Simulation summary

We ran DFT (PBE) on Mn3FeSb4 in P-3m1 and found that its largest atomic moment is 3.06 μB, its magnetisation is 0.72 T, its size of the spin polarisation at Fermi level is 5 % and its lead of parallel spins over the best other order is 4 meV per magnetic atom.
We ran r2SCAN meta-GGA on Ta3VC4 in Pm-3m and found that its bulk modulus is 318 GPa.